r2SCAN+U+rVV10 gives monoclinic PbHgMn2Cl8 [No. 10] a distance to the next valence band of its spin of 0.01 eV.

r2SCAN+rVV10 gives monoclinic La6AsP2Se3 [No. 12] an elastic constant (C44) of 76.6 GPa, an elastic constant (C55) of 35.4 GPa, an elastic constant (C66) of 30.7 GPa, an elastic constant (C15) of 21.8 GPa, an elastic constant (C25) of -11.5 GPa and an elastic constant (C35) of -8.4 GPa.

r2SCAN predicts that monoclinic Al2O3 [No. 15] has an electrons per atom (filled shells, Al 3p) of 0.7, a band centre from the valence band top (filled shells, Al 3p) of -4.48 eV, an electrons per atom (filled shells, O 2p) of 5.2 and a band centre from the valence band top (filled shells, O 2p) of -3.37 eV.

r2SCAN gives tetragonal Pd7SnP2 [No. 139] a shear modulus of 41.8 GPa, a Young's modulus of 116 GPa, a Poisson ratio of 0.39, a density of 9.90 g/cm³, a hydrostatic bulk modulus of 169 GPa and a universal anisotropy index of 1.1.

r2SCAN predicts that trigonal Ba3EuTa2O9 [No. 164] has a states at Fermi level with spin-orbit coupling of 0.37 per eV per atom.

r2SCAN gives cubic Y6Ni13Al4 [No. 229] a mean Bader basin volume (Y) of 14.5 Å³, a mean Bader basin volume (Ni) of 17.6 Å³ and a mean Bader basin volume (Al) of 10.0 Å³.

r2SCAN gives YSbO2S [P21/m] a field gradient Vzz (Y) of 3.55 ×10²¹ V/m², a field gradient's asymmetry (Y) of 0.72, a field gradient Vzz (Sb) of -26.1 ×10²¹ V/m², a field gradient's asymmetry (Sb) of 0.33, a quadrupole coupling size (Sb) of 343 MHz and a highest NQR line (Sb) of 101 MHz.

r2SCAN predicts that Ca3Cu4Zn2 [C2/m] has an elastic constant (C46) of 6.7 GPa.

HSE06 gives rhombohedral Na4CoIr3S8 [No. 166] a theoretical band gap of 1.69 eV.

r2SCAN predicts that rhombohedral Mo3N2 [No. 167] has an absorption of a small sphere in water (400 to 700 nm) of 12 μm²/μm³ and an absorption of a small sphere in water (700 to 1350 nm) of 4.1 μm²/μm³.

r2SCAN gives glaserite-type K3Na(SeO4)2 [P-3m1] a shear modulus of 20.8 GPa, a Young's modulus of 52.0 GPa, a Poisson ratio of 0.25, a density of 3.20 g/cm³, a hydrostatic bulk modulus of 34.2 GPa and a universal anisotropy index of 0.36.

r2SCAN+rVV10 gives trigonal Hg2NbF6 [No. 162] an absorption of a small sphere in water (400 to 700 nm) of 3.6 μm²/μm³ and an absorption of a small sphere in water (700 to 1350 nm) of 26 μm²/μm³.

r2SCAN predicts that Ba4Sr3Au [P4/mmm] has a resistivity times mean free path along worst axis of 177 ×10⁻¹⁶ Ω m² and a spin polarisation of current of -16 %.

r2SCAN predicts that rock-salt TbSe [Fm-3m] has a mean interband ε2 from 800 to 2500 nm of 1.9.

r2SCAN predicts that Sc3GeTe2 [Fddd] has a nearest neighbours (Sc–Ge) of 2.71 Å and a nearest neighbours (Sc–Te) of 2.90 Å.

r2SCAN+U predicts that trigonal NaInUCl6 [No. 163] has an electrons per atom (filled shells, Cl 3p) of 5.4 and a band centre from the valence band top (filled shells, Cl 3p) of -2.81 eV.

r2SCAN+rVV10 predicts that monoclinic C3H4CuN3S [No. 14] has a field gradient Vzz (Cu) of -3.83 ×10²¹ V/m², a field gradient's asymmetry (Cu) of 0.97, a quadrupole coupling size (Cu) of 20.4 MHz, a highest NQR line (Cu) of 11.7 MHz, a field gradient Vzz (S) of 21.3 ×10²¹ V/m² and a field gradient's asymmetry (S) of 0.24.

r2SCAN+rVV10 gives orthorhombic Ge2IF3 [No. 20] an electron density of states mass of 1.9 m_e, an effective density of conduction states at 300 K of 6.4e+19 per cm³, a distance to the next conduction band of 0.03 eV, a hole mass of 1.3 m_e, a hole density of states mass of 2.9 m_e and an effective density of valence states at 300 K of 1.2e+20 per cm³.

r2SCAN+rVV10 predicts that monoclinic La4RuSe2S [No. 10] has a mean Bader charge (La) of 1.52 e, a mean Bader charge (Ru) of -1.85 e, a mean Bader charge (Se) of -1.38 e and a mean Bader charge (S) of -1.48 e.

r2SCAN+U gives orthorhombic MnVF4 [No. 65] an electron density of states mass of 0.35 m_e, an effective density of conduction states at 300 K of 5.2e+18 per cm³, a distance to the next conduction band of its spin of 2.24 eV, a distance to the conduction bottom of the other spin of 0.25 eV, a hole mass of 13 m_e and a hole density of states mass of 15 m_e.

r2SCAN predicts that rhombohedral Y3Ir7Ga2 [No. 166] has an absorption of a small sphere in water (400 to 700 nm) of 13 μm²/μm³ and an absorption of a small sphere in water (700 to 1350 nm) of 3.2 μm²/μm³.

r2SCAN gives monoclinic Pd8Ga2B [No. 12] a unscreened plasma energy of free electrons of 4.60 eV, a least unscreened plasma energy over polarisations of 4.40 eV, a plasmonic quality −ε1/ε2 at 633 nm of 0.28, a sunlight absorbed by an opaque piece of 37 %, a daylight through a 10 nm film of 26 % and a width of hyperbolic range of 0.00 eV.

r2SCAN gives monoclinic LaTeO4F [No. 12] an elastic constant (C11) of 67.2 GPa, an elastic constant (C12) of 17.2 GPa, an elastic constant (C13) of 39.0 GPa, an elastic constant (C22) of 124 GPa, an elastic constant (C23) of 21.7 GPa and an elastic constant (C33) of 102 GPa.

r2SCAN+U+rVV10 gives rhombohedral Rb2PbMnI6 [No. 148] a sizes of spin moments (with spin-orbit coupling, Mn) of 4.61 μB.